Formula, Space group, Method, Frequency of the most intense IR-active phonon [cm^-1], Band strength A of the most intense IR absorption [km/mol], IR intensity summed over all modes [km/mol], Highest longitudinal-optic (LO) polar mode frequency [cm^-1]
SrMg2ZnF8, Cmmm, r2SCAN, 472, 756, 3018, 598
Er2HfS5, Pnma, r2SCAN, 202, 964, 3775, 374
BaSb2S4, P21/c, r2SCAN+rVV10 and r2SCAN, 140, 392, 3724, 350
AgMgScF6, P-31c, r2SCAN, 414, 1471, 2691, 582